DFT results

Task: estimate the DFT (PBEsol) result for the (100) surface of Sc3SnO in P4/mbm (12.3 Å film).
Answer: electronic density of states near the Fermi level (within about 0.2 eV) 0.966 states/eV per atom

Task: estimate the HSE06 hybrid DFT result for the (110) facet of PdPtZrMg in No. 216 (11.4 Å thick) (remark: doubtful).
Answer: electronic density of states near the Fermi level (within about 0.2 eV) 0.499 states/eV per atom

Task: estimate the r2SCAN meta-GGA result for RhMnCaP2 in No. 119.
Answer: electronic density of states near the Fermi level (within about 0.2 eV) 0.386 states/eV per atom

Q: What does HSE06 hybrid DFT give for the (110) facet of Mo3Ta in No. 225 (11.2 Å thick)?
A: The electronic density of states near the Fermi level (within about 0.2 eV) is 0.568 states/eV per atom.

Q: What does DFT (PBEsol) give for the (110) facet of Al3Co2Mn in No. 123 (6.0 Å thick)?
A: The electronic density of states near the Fermi level (within about 0.2 eV) is 0.791 states/eV per atom, the degree of spin polarisation around E_F is -19.87 % and the highest spin moment of any atom is 2.960 Bohr magnetons.

Task: estimate the DFT (PBEsol) result for the (010) facet of SnFe5 in No. 12 (8.2 Å thick).
Answer: electronic density of states near the Fermi level (within about 0.2 eV) 0.896 states/eV per atom, degree of spin polarisation around E_F -33.05 % and highest spin moment of any atom 2.664 Bohr magnetons

Q: What does vdW-DF3-opt2 give for TiNbGe in P4/nmm?
A: The electronic density of states near the Fermi level (within about 0.2 eV) is 0.647 states/eV per atom.

Q: What does optB88-vdW give for the (010) facet of SnAg4Pd in No. 12 (4.3 Å thick) (remark: doubtful)?
A: The electronic density of states near the Fermi level (within about 0.2 eV) is 0.206 states/eV per atom.

Task: estimate the mBEEF result for the (11-20) facet of BiAlS2 in No. 166 (5.2 Å thick).
Answer: electronic density of states near the Fermi level (within about 0.2 eV) 0.058 states/eV per atom

Q: What does HSE06 hybrid DFT give for a thin (110)-oriented layer of Pt2YMg (~7 Å thick, outermost Mg replaced by Al)?
A: The electronic density of states near the Fermi level (within about 0.2 eV) is 0.226 states/eV per atom.

Task: estimate the r2SCAN meta-GGA result for the (100) surface of UOS in P4/nmm (3.7 Å film) (remark: doubtful).
Answer: electronic density of states near the Fermi level (within about 0.2 eV) 0.454 states/eV per atom and degree of spin polarisation around E_F 100 %

Q: What does DFT (PBEsol) give for the (100) facet of CuUAs2 in No. 129 (5.9 Å thick)?
A: The electronic density of states near the Fermi level (within about 0.2 eV) is 1.819 states/eV per atom, the degree of spin polarisation around E_F is 81.50 % and the highest spin moment of any atom is 1.952 Bohr magnetons.